Cu8Si (I4/mmm)
functional: r2SCAN meta-GGA
width of hyperbolic range: 0.00 eV

Cu3La (Pnma)
functional: r2SCAN meta-GGA
width of hyperbolic range: 0.00 eV

Ge2Pt3 (Pnma)
functional: r2SCAN meta-GGA
width of hyperbolic range: 0.00 eV

Ta7Mo (C2/m)
functional: r2SCAN meta-GGA
width of hyperbolic range: 0.00 eV

Ta4W3Mo (Pmmm)
functional: r2SCAN meta-GGA
width of hyperbolic range: 0.00 eV

Hf5N2Zr2 (C2/m)
functional: r2SCAN meta-GGA
width of hyperbolic range: 0.00 eV